Task: estimate the HSE06-D3(BJ)//r2SCAN+rVV10 result for MoO2Cl2 adsorbed on a full inhibitor layer of acetic acid (bound by AcOH + NH2* → C2H3O2* + NH3; 4.3 per nm²) on amorphous Si3N4 with 4.3 NH2 and 4.3 NH per nm² (1.16 nm² cell) (remark: not checked against measurements; one patch of a glass that a learned potential made; the slab has a lower form).
Answer: molecular adsorption energy (negative if bound) -1.12 eV

Q: What does rev-vdW-DF2//r2SCAN+rVV10 give for tris(dimethylamino)silane adsorbed on a full inhibitor layer of aniline (bound by aniline → C6H6N* + ½ H2; 1.9 per nm²) on bare Ru(0001) (1.57 nm² cell) (remark: not checked against measurements)?
A: The molecular adsorption energy (negative if bound) is -0.79 eV.

Task: estimate the optB88-vdW//r2SCAN+rVV10 result for H2 adsorbed on TiC(100) (clean surface) (1.21 nm² of surface per supercell) (remark: not checked against measurements).
Answer: molecular adsorption energy (negative if bound) -0.13 eV

Q: What does rev-vdW-DF2//r2SCAN+rVV10 give for WCl5 adsorbed on clean W(110) surface (1.13 nm² of surface per supercell) (remark: this method missed its lab check on desorption; a lower, reacted state exists)?
A: The molecular adsorption energy (negative if bound) is -5.65 eV.